Calculated properties

crystal  symmetry  case  theory  remark  average electron effective mass [m0]
rhombohedral Sb₂Se₃  -  free-standing 2D crystal, 1 monolayer  PBE+D3(BJ)  -  0.12
SrBa₂Cl₆  P6̄2m  -  rSCAN  -  0.57
PtSnS₄  P2/m  free-standing 2D crystal, 3-layer-thick film  PBE+D3(BJ)  -  0.65
Cs₂SiCl₆  Fm3̄m  -  AM05  -  0.70
InAl₅Sc₂O₁₂  R3  -  PBE  -  0.53
W₂SeTe₃  C2/m  free-standing 2D crystal, 2-layer-thick film  PBEsol  doubtful  0.49
Al₃ScGa₄P₈  Fmm2  -  PBEsol  -  0.43
ZrHfSr₂O₆  I4/m  -  r2SCAN  -  0.67